{"compound": "SnGe5", "space_group": "Cmc2_1, orthorhombic", "method": "MACE-MPA-0 (machine-learned potential)", "energy of formation [eV/atom]": 0.01}
{"compound": "ZrOTe", "space_group": "P4/nmm, tetragonal", "method": "SevenNet-0+D3(BJ) (machine-learned potential)", "energy of formation [eV/atom]": -2.15}
{"compound": "Zn2Pd8Sb", "space_group": "C2/m, monoclinic", "method": "PET-OMat-S (machine-learned potential)", "energy of formation [eV/atom]": -0.39}
{"compound": "ordered In0.2Ga0.8As0.8Sb0.2", "space_group": "Cm, monoclinic", "method": "DFT (r2SCAN)", "energy of formation [eV/atom]": -0.38}
{"compound": "SnCuCa", "space_group": "P-62m, hexagonal", "method": "DFT (r2SCAN)", "energy of formation [eV/atom]": -0.40}
{"compound": "HgPb2S2I2", "space_group": "C2/m, monoclinic", "method": "TM", "remark": "doubtful: it includes the strain energy of another functional's geometry", "energy of formation [eV/atom]": -0.59}
{"compound": "HgBa2P2", "space_group": "Cmc2_1, orthorhombic", "method": "hybrid DFT (HSE06)", "energy of formation [eV/atom]": -0.94}
{"compound": "GaAlSc6O", "space_group": "F-43m, cubic", "method": "DFT (LDA)", "energy of formation [eV/atom]": -1.09}
{"compound": "Ru5CrV6", "space_group": "Immm, orthorhombic", "method": "r2SCAN+rVV10", "energy of formation [eV/atom]": -0.29}
{"compound": "CdMg4GeS4Te2", "space_group": "Cm, monoclinic", "method": "BEEF-vdW", "remark": "doubtful: it includes the strain energy of another functional's geometry", "energy of formation [eV/atom]": -0.91}
{"compound": "CdSr2PAs", "space_group": "Cmc2_1, orthorhombic", "method": "MS0", "remark": "doubtful: it includes the strain energy of another functional's geometry", "energy of formation [eV/atom]": -1.01}
{"compound": "Zn6Ru", "space_group": "Fm-3m, cubic", "method": "PET-OMat-S (machine-learned potential)", "energy of formation [eV/atom]": -0.14}
{"compound": "V2ZrN4", "space_group": "Cmcm, orthorhombic", "method": "PET-OMat-S (machine-learned potential)", "energy of formation [eV/atom]": -1.14}
{"compound": "Co2IrSc4", "space_group": "R-3m, rhombohedral", "method": "DFT (r2SCAN)", "energy of formation [eV/atom]": -0.42}
{"compound": "Ni2CaP4", "space_group": "Fddd, orthorhombic", "method": "hybrid DFT (HSE06)", "remark": "doubtful: it includes the strain energy of another functional's geometry", "energy of formation [eV/atom]": -0.66}
{"compound": "InAuSc", "space_group": "P6_3/mmc, hexagonal", "method": "DFT (r2SCAN)", "energy of formation [eV/atom]": -0.70}
{"compound": "CuLaCa2", "space_group": "P4mm, tetragonal", "method": "hybrid DFT (HSE06)", "remark": "doubtful: it includes the strain energy of another functional's geometry", "energy of formation [eV/atom]": -0.02}
{"compound": "ordered WSe1.5Te0.5", "space_group": "P2/m, monoclinic", "system": "atomically thin sheet, 1 monolayer", "method": "PET-OMAD-S+D3(BJ) (machine-learned potential)", "energy of formation [eV/atom]": -0.25}
{"compound": "ordered InSe0.5S0.5", "system": "atomically thin sheet", "method": "rSCAN", "remark": "doubtful: it includes the strain energy of another functional's geometry", "energy of formation [eV/atom]": -0.69}
{"compound": "Au4Ni3La2", "space_group": "Fmmm, orthorhombic", "method": "hybrid DFT (HSE06)", "energy of formation [eV/atom]": -0.48}
{"compound": "Y3InIr4O14", "space_group": "R-3m", "method": "SevenNet-l3i5 (machine-learned potential)", "energy of formation [eV/atom]": -1.83}
{"compound": "ordered Sr0.25Ca0.75ZrN2", "space_group": "C2/m, monoclinic", "method": "MACE-MPA-0 (machine-learned potential)", "energy of formation [eV/atom]": -1.32}
{"compound": "VRuAg2", "space_group": "P4/nmm", "method": "rev-vdW-DF2", "remark": "doubtful: it includes the strain energy of another functional's geometry", "energy of formation [eV/atom]": -0.05}
{"compound": "ordered MnAl0.75Ga0.25Ge", "space_group": "I4mm, tetragonal", "method": "DFT (PBEsol)", "energy of formation [eV/atom]": -0.21}
{"compound": "In3P2O8", "space_group": "I-43d, cubic", "method": "r2SCAN+D3(BJ)-ATM", "energy of formation [eV/atom]": -2.11}
{"compound": "Y2O3", "space_group": "R-3c, rhombohedral", "method": "MS1", "energy of formation [eV/atom]": -3.72, "lab value": "Y2O3 (Ia-3): formation enthalpy -1905.3 kJ/mol (298 K)"}
{"compound": "In4V", "space_group": "Im-3m, cubic", "method": "DFT (PBEsol)", "energy of formation [eV/atom]": 0.08}
{"compound": "ordered Ag2Sn0.5Si0.5STe2", "space_group": "Cm, monoclinic", "method": "PET-OMAD-S (machine-learned potential)", "energy of formation [eV/atom]": -0.11}
{"compound": "CrMo8", "space_group": "I4/mmm, tetragonal", "method": "DFT (r2SCAN)", "energy of formation [eV/atom]": 0.06}
{"compound": "BeMg2Te2Se", "space_group": "Cm", "method": "hybrid DFT (HSE06)", "energy of formation [eV/atom]": -0.87}
{"compound": "PtSn2TaSe8", "space_group": "Pm, monoclinic", "method": "r2SCAN+D3(BJ)", "energy of formation [eV/atom]": -0.52}
{"compound": "Hf6C3N2O", "space_group": "C2/m", "method": "hybrid DFT (HSE06)", "remark": "doubtful: it includes the strain energy of another functional's geometry", "energy of formation [eV/atom]": -1.61}